Computed values

We ran DD-RSH-CAM on the P interstitial in monoclinic hafnium dioxide (remark: a lower state may be missing; this method missed its lab check) and found that its (+3/+1) level relative to the valence band maximum is 4.44 eV, its (+3/+1) level's depth below the conduction band minimum is 2.34 eV, its (+1/-1) level relative to the valence band maximum is 4.94 eV, its (+1/-1) level's depth below the conduction band minimum is 1.84 eV, its (-1/-3) level relative to the valence band maximum is 5.22 eV and its (-1/-3) level's depth below the conduction band minimum is 1.56 eV.